Simulation summary

We ran HSE on a vacancy of Si next to interstitial H in 4H-SiC [P63mc] (in its lowest form at each charge) (remark: the spin is unsure; not checked against measurements) and found that its hydrostatic strain-induced shift in formation energy for charge state q = -1 at ΔV/V = -1.5%, with EF at the valence band maximum is 59 meV, its hydrostatic strain-induced shift in formation energy for charge state q = -1 at ΔV/V = +1.5%, with EF at the valence band maximum is -71 meV, its change in defect formation energy at -2% biaxial strain in the (001) plane for charge state -1, with the Fermi level at the VBM is -71 meV, its change in defect formation energy at +2% biaxial strain in the (001) plane for charge state -1, with the Fermi level at the VBM is -259 meV, its change in defect formation energy at -1% strain under uniaxial stress along [100] for charge state -1, most favorable orientation, Fermi level at the VBM is -59 meV and its change in defect formation energy at +1% strain under uniaxial stress along [100] for charge state -1, most favorable orientation, Fermi level at the VBM is -64 meV. We ran HSE on the F-Y pair (FO–YHf) in monoclinic hafnium dioxide [P2₁/c, monoclinic] (energetically preferred configuration in each charge state) (remark: the supercell may bias an open shell's anisotropy; not checked against measurements) and found that its hydrostatic strain-induced shift in formation energy for charge state q = -1 at ΔV/V = -1.5%, with EF at the valence band maximum is 181 meV, its hydrostatic strain-induced shift in formation energy for charge state q = -1 at ΔV/V = +1.5%, with EF at the valence band maximum is -162 meV, its change in defect formation energy at -2% biaxial strain in the (001) plane for charge state -1, with the Fermi level at the VBM is 322 meV, its change in defect formation energy at +2% biaxial strain in the (001) plane for charge state -1, with the Fermi level at the VBM is -308 meV, its strain-induced shift in formation energy for charge state q = -1 with EF at the valence band maximum, uniaxial stress along [100], ε = -1% is 106 meV and its strain-induced shift in formation energy for charge state q = -1 with EF at the valence band maximum, uniaxial stress along [100], ε = +1% is -106 meV.